First-principles data

quartz (SiO₂) in P3₂21, no. 154, Al dopant on a Si site next to a C dopant on a Si site, charge +1, spin 1, about C1 symmetry, nucleus: O with 1 Si at 1.60 Å and 1 Al at 1.68 Å, 5.17 Å from the atom with the most spin / HSE06 / net p spin on the atom (in its PAW sphere) 0.071 electrons
m-HfO₂, P dopant on a Hf site, charge 0, spin 1/2, about C1 symmetry, nucleus: O with 3 Hf at 2.06 to 2.16 Å, 2.76 Å from the atom with the most spin / HSE06 (remark: this charge is never the stable one) / net p spin on the atom (in its PAW sphere) 0.019 electrons